DFT results

According to r²SCAN ΔSCF, the Be-As pair (Be_Ga–As_Ga) in zinc-blende gallium arsenide (space group F-43m, #216) (charge +1, atom: Be with 4 As at 2.27 to 2.34 Å, part of the defect) (remark: such values missed their lab check, which had only other elements; one k-point can split like atoms by about 0.3 eV; functionals differ on Be's initial-state shifts; less sure, as charge may have moved towards the hole) has a final-state component of the Be 1s CLS (vs. Be_Ga with q = -1) of 0.01 eV.